First-principles data

* NbMoAlC (P-6m2): SevenNet-0 (machine-learned potential) bulk modulus B 161 GPa
* LiGaGe (F4̄3m): DFT-PBEsol bulk modulus B 55 GPa
* fcc La (Fm-3m): DFT-PBEsol bulk modulus B 27 GPa [experiment: bulk modulus 24.8 GPa (fcc)]
* SrCa (P4/mmm): DFT-PBEsol bulk modulus B 15 GPa